DFT results

RbOsF6 (R-3m); PBEsol; effective mass of electrons: 5.26 mₑ
tetragonal Ti3Cu2 (I4/mmm), on the lattice of Zr3Cu2; r2SCAN; average DOS within approximately ±0.2 eV of the Fermi level: 1.224 states/eV per atom